Relaxed structures from a DFT study of the Se vacancy at the Se core of the 30° Shockley partial in ZnSe (F-43m)

They can include metastable forms and reference structures, such as a clean host or a free molecule. Learned potentials proposed many of the starting structures, and made any amorphous part.

The defect in the dipole's cell (Se287Zn288, charge -2), relaxed in r2SCAN:
575
Lattice="21.4935 -19.6491 0.9503 20.2659 19.6491 -1.1305 0 0 16.0278" pbc="T T T"
Zn 27.243 10.253 -0.52
Se 27.24 12.686 -0.477
Se 15.688 6.099 -0.388
Se 22.659 6.124 -0.368
Zn 17.999 6.916 -0.355
Zn 24.962 6.961 -0.431
Se 17.991 9.376 -0.38
Se 24.938 9.407 -0.435
Zn 13.333 10.174 -0.444
Zn 20.305 10.203 -0.379
Se 13.361 12.646 -0.427
Zn 15.688 13.461 -0.352
Zn 22.64 13.495 -0.384
Se 20.322 12.658 -0.349
Se 22.68 15.945 -0.31
Zn 18.078 16.759 -0.252
Zn 13.707 0.366 -0.041
Zn 18.445 -2.868 0.079
Zn 25.426 -2.872 0.095
Se 16.163 -3.702 0.161
Se 30.224 -3.608 0.196
Se 13.908 -6.95 0.328
Zn 30.199 -6.095 0.304
Zn 11.574 -2.885 0.292
Zn 9.292 -6.143 0.551
Se 9.284 -3.728 0.614
Zn 32.59 -2.886 0.601
Se 37.24 -3.726 0.691
Zn 30.731 0.66 0.718
Zn 4.738 -2.854 0.753
Se 4.842 -0.405 0.84
Se 39.71 -0.428 0.827
Zn 9.383 0.267 0.922
Zn 2.572 0.425 0.946
Zn 37.416 0.408 0.905
Se 32.87 -0.448 0.978
Se 37.581 2.864 1.088
Zn 5.142 3.67 1.177
Zn 33.049 3.758 1.22
Se 9.835 2.74 1.331
Se 33.059 6.195 1.284
Se 30.748 2.997 1.421
Zn 7.538 6.876 1.359
Se 12.169 6.037 1.522
Zn 28.412 7.023 1.465
Se 28.403 9.454 1.476
Zn 26.09 13.51 1.537
Zn 12.182 3.528 1.572
Zn 26.177 3.699 1.611
Se 26.126 6.149 1.569
Zn 14.482 6.88 1.602
Zn 21.493 6.938 1.638
Se 14.498 9.355 1.569
Se 21.469 9.391 1.622
Zn 16.817 10.18 1.621
Zn 23.779 10.221 1.577
Se 16.848 12.643 1.648
Se 23.779 12.667 1.612
Se 16.951 2.844 1.712
Se 23.89 2.856 1.713
Zn 19.25 3.661 1.728
Se 19.186 6.117 1.653
Zn 19.168 13.475 1.661
Se 19.225 15.932 1.739
Zn 21.549 16.776 1.707
Se 28.761 -0.37 1.803
Se 21.748 -0.422 1.902
Zn 17.141 0.393 1.903
Zn 24.036 0.406 1.875
Se 14.874 -0.432 1.977
Se 24.271 -16.769 2.106
Zn 19.633 -15.952 2.149
Se 19.621 -3.685 2.095
Se 26.648 -3.662 2.118
Zn 14.974 -2.875 2.149
Zn 21.923 -2.87 2.07
Zn 28.971 -2.812 2.136
Se 19.701 -13.496 2.22
Se 26.672 -13.51 2.209
Zn 22.024 -12.674 2.191
Se 22.044 -10.215 2.212
Zn 24.368 -9.402 2.218
Se 17.379 -6.954 2.241
Se 24.36 -6.94 2.182
Zn 19.684 -6.134 2.18
Zn 26.686 -6.127 2.218
Zn 15.104 -12.652 2.308
Se 29.031 -10.279 2.293
Se 15.094 -10.21 2.339
Zn 17.406 -9.399 2.26
Se 31.36 -6.952 2.33
Zn 12.75 -6.143 2.349
Se 12.707 -3.723 2.304
Zn 31.345 -9.436 2.383
Zn 10.457 -9.394 2.493
Se 10.445 -6.967 2.538
Zn 33.696 -6.171 2.526
Se 33.742 -3.705 2.624
Zn 8.144 -2.821 2.618
Se 5.839 -3.708 2.741
Zn 36.085 -2.89 2.7
Zn 40.883 0.415 2.832
Se 8.258 -0.454 2.895
Se 1.409 -0.413 2.946
Se 36.244 -0.428 2.901
Zn 6.041 0.368 2.856
Zn 33.955 0.452 3.028
Zn 36.45 3.708 3.107
Se 6.274 2.841 3.186
Se 34.137 2.895 3.225
Zn 8.674 3.501 3.339
Zn 31.897 6.999 3.307
Zn 29.583 3.757 3.445
Se 8.68 6.03 3.382
Se 29.583 6.201 3.442
Zn 10.994 6.879 3.5
Se 11.01 9.368 3.453
Zn 27.239 10.261 3.488
Se 27.238 12.692 3.528
Se 13.435 2.799 3.624
Se 27.325 2.884 3.628
Se 15.69 6.102 3.616
Se 22.662 6.129 3.644
Zn 18.002 6.92 3.65
Zn 24.965 6.959 3.58
Se 17.992 9.38 3.628
Se 24.939 9.406 3.574
Zn 13.334 10.178 3.564
Zn 20.307 10.206 3.629
Se 13.367 12.647 3.58
Zn 22.637 13.497 3.625
Se 20.435 2.852 3.745
Zn 15.729 3.636 3.691
Zn 22.731 3.677 3.715
Se 20.321 12.661 3.661
Zn 15.694 13.464 3.654
Se 22.677 15.947 3.701
Se 11.45 -0.514 3.846
Zn 27.525 0.449 3.764
Zn 18.088 16.761 3.756
Se 18.309 -0.42 3.931
Se 25.234 -0.415 3.879
Zn 20.593 0.401 3.902
Zn 13.655 0.328 3.986
Se 20.781 -16.777 4.14
Zn 23.112 -15.95 4.11
Se 23.114 -3.679 4.088
Zn 18.44 -2.868 4.091
Zn 25.432 -2.865 4.098
Se 23.18 -13.49 4.187
Zn 18.553 -12.672 4.234
Zn 25.514 -12.681 4.206
Se 25.538 -10.214 4.223
Zn 20.879 -9.401 4.218
Se 20.858 -6.946 4.189
Se 27.876 -6.938 4.234
Zn 16.206 -6.131 4.246
Zn 23.175 -6.135 4.178
Se 16.149 -3.689 4.165
Se 30.213 -3.603 4.202
Se 16.237 -13.487 4.306
Se 18.563 -10.219 4.261
Zn 27.872 -9.414 4.276
Zn 30.199 -6.087 4.309
Zn 11.566 -2.843 4.341
Zn 13.933 -9.4 4.358
Se 13.908 -6.965 4.353
Se 11.621 -10.214 4.479
Zn 9.288 -6.13 4.558
Se 9.272 -3.716 4.611
Zn 32.561 -2.84 4.622
Se 37.251 -3.724 4.69
Zn 4.732 -2.853 4.762
Se 39.735 -0.428 4.835
Se 4.829 -0.401 4.873
Zn 37.445 0.408 4.893
Se 32.716 -0.388 4.989
Zn 2.56 0.426 4.967
Se 37.591 2.864 5.09
Zn 5.113 3.688 5.169
Zn 33.038 3.766 5.26
Se 33.056 6.204 5.302
Zn 7.518 6.924 5.346
Se 9.901 2.777 5.406
Zn 28.415 7.017 5.449
Se 30.729 3.018 5.458
Se 12.188 6.091 5.528
Se 28.403 9.451 5.474
Zn 26.097 13.517 5.544
Zn 12.211 3.611 5.578
Zn 26.182 3.695 5.649
Se 26.129 6.145 5.579
Zn 14.505 6.904 5.609
Zn 21.492 6.941 5.648
Se 14.507 9.374 5.578
Se 21.471 9.394 5.63
Zn 16.826 10.192 5.63
Zn 23.782 10.227 5.584
Se 23.785 12.674 5.619
Zn 10.284 0.298 5.741
Se 16.945 2.847 5.718
Se 23.893 2.855 5.728
Zn 19.244 3.664 5.735
Se 19.184 6.12 5.661
Se 16.852 12.653 5.66
Zn 19.174 13.481 5.673
Zn 21.558 16.781 5.725
Se 28.616 -0.426 5.817
Se 19.231 15.938 5.753
Se 21.755 -0.418 5.926
Zn 17.14 0.397 5.928
Zn 24.052 0.405 5.873
Se 14.874 -0.428 6.004
Se 24.254 -16.766 6.113
Se 19.616 -3.68 6.108
Se 26.63 -3.684 6.127
Zn 21.922 -2.868 6.079
Zn 30.757 0.664 6.08
Zn 19.642 -15.953 6.157
Se 19.707 -13.498 6.226
Se 26.663 -13.495 6.213
Zn 22.03 -12.678 6.199
Se 22.047 -10.22 6.218
Zn 24.37 -9.41 6.226
Se 24.357 -6.95 6.188
Zn 19.681 -6.131 6.191
Zn 26.681 -6.146 6.226
Zn 14.98 -2.867 6.17
Zn 28.955 -2.859 6.154
Zn 15.1 -12.639 6.325
Se 29.025 -10.245 6.295
Zn 17.402 -9.391 6.269
Se 17.373 -6.944 6.253
Se 31.363 -6.947 6.336
Se 12.711 -3.725 6.324
Se 15.088 -10.194 6.366
Zn 31.35 -9.43 6.392
Zn 12.75 -6.147 6.372
Zn 10.456 -9.397 6.496
Se 10.444 -6.968 6.538
Zn 33.7 -6.171 6.528
Se 33.755 -3.706 6.608
Zn 8.17 -2.858 6.646
Se 5.851 -3.695 6.748
Zn 36.101 -2.901 6.701
Se 8.219 -0.428 6.873
Se 36.295 -0.443 6.886
Zn 40.891 0.412 6.856
Zn 5.985 0.453 6.874
Se 1.425 -0.409 6.981
Zn 34.013 0.383 6.968
Zn 36.452 3.698 7.107
Se 6.276 2.893 7.178
Se 34.152 2.853 7.222
Zn 8.664 3.65 7.32
Zn 31.902 7.029 7.32
Se 8.667 6.121 7.376
Zn 29.593 3.852 7.471
Se 29.576 6.269 7.457
Zn 11.008 6.889 7.52
Se 11.014 9.377 7.466
Zn 27.244 10.256 7.493
Se 27.241 12.691 7.534
Se 13.435 2.827 7.631
Se 27.352 2.872 7.642
Se 15.689 6.108 7.627
Zn 24.962 6.963 7.586
Se 17.995 9.381 7.636
Se 24.94 9.41 7.581
Zn 13.337 10.183 7.578
Zn 20.31 10.208 7.638
Se 13.364 12.654 7.591
Zn 22.65 13.502 7.637
Zn 15.735 3.645 7.701
Zn 22.716 3.671 7.724
Se 22.659 6.125 7.653
Zn 18.002 6.921 7.66
Se 20.331 12.664 7.669
Zn 15.691 13.465 7.666
Se 22.702 15.953 7.712
Zn 27.476 0.405 7.834
Se 20.416 2.847 7.757
Zn 18.082 16.76 7.766
Se 11.458 -0.452 7.927
Se 25.199 -0.426 7.903
Zn 20.563 0.397 7.92
Se 18.266 -0.417 7.975
Zn 13.705 0.387 8.008
Zn 23.116 -15.952 8.13
Se 23.112 -3.687 8.094
Zn 18.434 -2.862 8.105
Zn 25.428 -2.873 8.109
Se 20.784 -16.778 8.154
Se 23.184 -13.492 8.2
Zn 18.555 -12.675 8.238
Zn 25.52 -12.686 8.225
Se 25.54 -10.218 8.236
Zn 20.881 -9.406 8.222
Se 20.861 -6.952 8.192
Se 27.877 -6.942 8.246
Zn 23.176 -6.141 8.184
Se 16.141 -3.681 8.186
Se 30.225 -3.607 8.209
Se 16.241 -13.497 8.308
Se 18.566 -10.222 8.263
Zn 27.874 -9.42 8.299
Zn 16.199 -6.122 8.261
Zn 30.2 -6.093 8.317
Zn 11.55 -2.848 8.318
Zn 13.926 -9.352 8.382
Se 13.888 -6.909 8.404
Se 11.622 -10.184 8.493
Zn 9.291 -6.141 8.558
Se 9.278 -3.721 8.627
Zn 32.59 -2.885 8.614
Se 37.244 -3.723 8.708
Zn 30.732 0.662 8.731
Zn 4.763 -2.841 8.779
Se 39.713 -0.428 8.846
Se 4.906 -0.392 8.922
Zn 37.419 0.407 8.919
Se 32.87 -0.447 8.99
Zn 9.386 0.324 8.976
Zn 2.617 0.421 8.995
Se 37.585 2.862 9.101
Zn 5.14 3.675 9.206
Zn 33.051 3.761 9.234
Se 9.8 2.786 9.325
Se 33.061 6.199 9.299
Se 30.75 2.999 9.436
Zn 7.528 6.899 9.401
Se 12.163 6.024 9.54
Zn 28.415 7.038 9.482
Se 28.41 9.473 9.492
Zn 12.161 3.511 9.606
Zn 26.178 3.706 9.628
Se 26.13 6.156 9.585
Zn 14.476 6.864 9.624
Se 14.497 9.342 9.586
Se 21.471 9.389 9.638
Zn 16.815 10.172 9.639
Zn 23.783 10.228 9.595
Se 23.799 12.677 9.63
Zn 26.114 13.527 9.558
Se 16.908 2.823 9.732
Se 23.892 2.858 9.731
Zn 19.216 3.644 9.75
Se 19.171 6.103 9.67
Zn 21.481 6.933 9.656
Se 16.849 12.636 9.665
Zn 19.17 13.471 9.678
Zn 21.557 16.773 9.725
Se 28.765 -0.369 9.817
Se 19.231 15.929 9.755
Se 21.753 -0.425 9.927
Zn 24.039 0.408 9.893
Zn 17.016 0.371 9.966
Se 24.275 -16.769 10.126
Se 19.62 -3.689 10.109
Se 26.651 -3.663 10.131
Zn 21.923 -2.874 10.085
Zn 28.973 -2.812 10.15
Se 14.707 -0.414 10.105
Zn 19.637 -15.954 10.165
Se 19.705 -13.498 10.233
Se 26.671 -13.506 10.234
Zn 22.027 -12.676 10.206
Se 22.048 -10.217 10.225
Zn 24.371 -9.404 10.234
Se 24.364 -6.942 10.195
Zn 19.687 -6.137 10.193
Zn 26.689 -6.128 10.233
Zn 14.94 -2.842 10.162
Zn 15.105 -12.648 10.322
Se 29.027 -10.262 10.318
Zn 17.409 -9.395 10.272
Se 17.381 -6.951 10.252
Se 31.359 -6.948 10.347
Se 15.097 -10.205 10.356
Zn 31.345 -9.43 10.403
Zn 12.713 -6.015 10.415
Se 12.63 -3.562 10.408
Zn 10.461 -9.365 10.513
Zn 33.695 -6.169 10.543
Se 10.444 -6.93 10.557
Se 33.741 -3.704 10.638
Zn 36.083 -2.89 10.714
Zn 8.204 -2.811 10.671
Se 5.889 -3.685 10.762
Zn 40.888 0.415 10.849
Se 36.24 -0.428 10.912
Zn 6.182 0.366 10.936
Se 1.415 -0.417 10.967
Se 8.454 -0.439 11.021
Zn 33.952 0.452 11.04
Zn 36.452 3.703 11.118
Se 6.301 2.841 11.205
Se 34.138 2.894 11.237
Zn 31.899 7.008 11.32
Zn 8.703 3.496 11.387
Se 8.683 6.022 11.407
Zn 29.586 3.764 11.458
Se 29.585 6.208 11.455
Zn 10.995 6.873 11.517
Se 11.008 9.361 11.469
Zn 27.258 10.302 11.503
Se 27.287 12.742 11.546
Se 13.305 2.594 11.64
Se 27.328 2.888 11.641
Se 15.644 6.012 11.63
Zn 24.966 6.972 11.594
Se 17.976 9.343 11.642
Se 24.956 9.424 11.588
Zn 13.333 10.17 11.579
Zn 20.291 10.187 11.643
Se 13.365 12.64 11.594
Zn 22.638 13.49 11.64
Zn 15.609 3.509 11.706
Zn 22.722 3.678 11.727
Se 22.662 6.131 11.657
Zn 17.956 6.871 11.664
Se 20.32 12.647 11.674
Zn 15.69 13.459 11.667
Se 22.689 15.941 11.715
Zn 27.531 0.452 11.777
Se 20.422 2.846 11.757
Zn 18.083 16.757 11.766
Se 18.282 -0.434 11.936
Se 25.242 -0.415 11.891
Zn 20.569 0.396 11.91
Zn 23.118 -15.953 12.132
Se 23.12 -3.682 12.099
Zn 18.425 -2.881 12.1
Zn 25.436 -2.866 12.111
Zn 13.055 -0.006 12.111
Se 20.785 -16.778 12.158
Se 23.18 -13.492 12.206
Zn 18.556 -12.674 12.245
Zn 25.513 -12.684 12.231
Se 25.537 -10.217 12.243
Zn 20.883 -9.404 12.229
Se 20.864 -6.95 12.199
Zn 23.179 -6.138 12.19
Se 16.135 -3.688 12.17
Se 30.213 -3.603 12.217
Se 16.241 -13.493 12.314
Se 18.568 -10.222 12.269
Zn 27.869 -9.412 12.304
Se 27.874 -6.937 12.253
Zn 16.209 -6.122 12.255
Zn 30.198 -6.087 12.325
Zn 13.93 -9.378 12.363
Se 13.905 -6.939 12.355
Zn 11.604 -2.306 12.417
Se 11.622 -10.201 12.492
Zn 9.346 -6.033 12.582
Zn 32.56 -2.84 12.636
Se 37.247 -3.729 12.703
Se 9.397 -3.598 12.653
Zn 4.748 -2.86 12.779
Se 39.724 -0.431 12.84
Se 4.86 -0.411 12.876
Zn 37.437 0.408 12.904
Se 32.715 -0.389 13.002
Zn 2.585 0.424 12.975
Se 37.589 2.862 13.104
Zn 5.133 3.669 13.197
Zn 33.038 3.765 13.271
Se 33.057 6.201 13.311
Se 9.938 2.603 13.378
Zn 7.525 6.904 13.378
Zn 10.524 0.007 13.485
Se 30.729 3.016 13.47
Se 12.178 6.05 13.538
Zn 28.416 7.026 13.46
Se 28.407 9.461 13.487
Zn 12.186 3.571 13.575
Se 26.13 6.15 13.589
Zn 14.494 6.873 13.616
Se 14.5 9.347 13.588
Se 21.467 9.387 13.642
Zn 16.817 10.176 13.64
Zn 23.779 10.225 13.596
Se 23.791 12.672 13.632
Zn 26.106 13.518 13.558
Se 16.911 2.825 13.722
Se 23.894 2.856 13.735
Zn 19.217 3.647 13.741
Zn 26.183 3.699 13.659
Se 19.169 6.104 13.672
Zn 21.479 6.932 13.658
Se 16.846 12.64 13.67
Zn 19.166 13.472 13.681
Zn 21.548 16.775 13.728
Se 28.617 -0.427 13.832
Se 19.223 15.93 13.761
Se 21.762 -0.422 13.919
Zn 17.063 0.376 13.9
Zn 24.056 0.406 13.878
Se 14.787 -0.46 13.952
Se 24.268 -16.77 14.131
Se 19.621 -3.688 14.109
Se 26.63 -3.683 14.143
Zn 21.924 -2.872 14.086
Zn 30.758 0.663 14.094
Zn 19.64 -15.953 14.17
Se 19.704 -13.498 14.24
Se 26.668 -13.509 14.232
Zn 22.026 -12.678 14.213
Se 22.044 -10.22 14.234
Zn 24.367 -9.409 14.242
Se 24.355 -6.949 14.204
Zn 19.687 -6.136 14.199
Zn 26.679 -6.144 14.244
Zn 14.974 -2.881 14.201
Zn 28.955 -2.859 14.17
Zn 15.103 -12.648 14.329
Se 29.025 -10.261 14.316
Zn 17.407 -9.397 14.276
Se 17.381 -6.952 14.253
Se 12.693 -3.68 14.28
Se 15.095 -10.206 14.356
Zn 31.346 -9.437 14.407
Se 31.36 -6.952 14.351
Zn 12.743 -6.103 14.358
Zn 10.459 -9.382 14.507
Zn 33.696 -6.175 14.54
Se 10.45 -6.952 14.555
Se 33.753 -3.709 14.621
Zn 36.098 -2.903 14.714
Zn 8.176 -2.836 14.667
Se 5.864 -3.697 14.765
Se 8.303 -0.42 14.779
Se 36.292 -0.445 14.899
Zn 6.045 0.412 14.874
Zn 40.875 0.414 14.858
Se 1.403 -0.414 14.965
Zn 34.011 0.382 14.982
Zn 36.45 3.697 15.121
Se 6.3 2.86 15.195
Se 34.15 2.852 15.234
Zn 8.716 3.535 15.314
Zn 31.901 7.02 15.329
Se 8.683 6.042 15.377
Zn 29.592 3.848 15.482
Se 29.574 6.265 15.466
Zn 11.001 6.87 15.526
Se 11.011 9.361 15.475
Se 13.44 2.811 15.637
Se 27.35 2.871 15.653
Zn 15.736 3.636 15.72
Zn 22.717 3.671 15.73
Zn 27.475 0.404 15.846
Se 20.419 2.847 15.755
Se 11.468 -0.493 15.885
Se 18.283 -0.424 15.921
Se 25.197 -0.425 15.913
Zn 20.574 0.396 15.905
Zn 23.115 -15.952 16.14
Se 23.11 -3.685 16.107
Se 20.781 -16.778 16.166
Se 23.18 -13.492 16.213
Zn 25.517 -12.688 16.235
Se 25.537 -10.22 16.25
Zn 20.877 -9.405 16.237
Se 20.858 -6.951 16.208
Zn 23.173 -6.139 16.199
Se 16.238 -13.498 16.32
Zn 18.552 -12.675 16.252
Se 18.562 -10.223 16.276
Zn 27.873 -9.424 16.312
Se 27.876 -6.945 16.261
Zn 16.212 -6.14 16.263
Zn 13.934 -9.385 16.37
Se 11.622 -10.194 16.498
